Calculated properties

r2SCAN+rVV10 run on α-quartz SiO2(0001) with 9.7 geminal silanols per nm², etch step (*O)2Si(OH)2 + FNO(g) → (*O)2SiF(OH) + OH(NO)(g) (FNO replacing OH), 1.44 nm² cell finished: Si-F distance of the newly formed bond in the product = 1.58 angstrom
r2SCAN+rVV10 run on Si3N4(0001) (β phase) covered by NH2 at 6.0 per nm² and NH at 6.0 per nm², etch step (*N)2(*NH)SiF + HF(g) + iPrOH(g) → (*N)2SiF2···*NH2 + CH3(CH(CH3)(OH))(g) (HF adding across the Si-N back bond (to *NH), with iPrOH as the proton's relay), 1.50 nm² cell finished: Si-F distance of the newly formed bond in the product = 1.70 angstrom, N-H distance of the newly formed bond in the product = 1.05 angstrom
r2SCAN+rVV10 run on Si(111), with one OH on each top Si atom, etch step (*Si)3Si(OH) + HF(g) → (*Si)3SiF + H2O(g) (HF replacing OH), 1.15 nm² cell finished: Si-F distance of the newly formed bond in the product = 1.62 angstrom